{"compound": "Ge2SiN4", "space_group": "Pm, monoclinic", "method": "r²SCAN", "cell volume per atom [Å³ per atom]": 11.8}